XeF2 in I4/mmm; r²SCAN+D3(BJ); mean atomic volume: 20.9 Å^3/atom
Cs2KRbAu2P2 in Pm; HISS+SOC; lowest zone-centre optic mode frequency (negative when imaginary): 29.26 cm^-1
ZrTaAl4 intermetallic in F-43m; PET-MAD-S 1.6 (machine-learned potential); mean atomic volume: 16.4 Å^3/atom
PdInSb in P3m1; SevenNet-l3i5 (machine-learned potential) (remark: doubtful: it relaxed to a cell whose proportions differ from the given one's by over 8%); mean atomic volume: 23.5 Å^3/atom